Crystal & Case & Theory & Remark & Solute binding energy relative to a substitutional site in bulk TiSi₂, negative if bound [eV] \\
\hline
Mg substituting for Ti at the (113) twin boundary in C54 TiSi2 & substituting for Ti 1.2 Å from the boundary plane, one solute atom per 0.72 nm², with a the shortest axis and c the longest & DFT (r2SCAN) & not checked against measurements & -1.37 \\